Simulation summary

Crystal	Symmetry	Theory	Volume [Å³ per atom]
HfMo2VC4	P4/mmm, No. 123	PBEsol	10.3
Bi2S2Te	Cm, No. 8	HSE06+D3(BJ)	27.0
ReSSe	F-43m, No. 216	PBEsol	18.4
Ba2InO4	I4/mmm, No. 139	AM05	17.1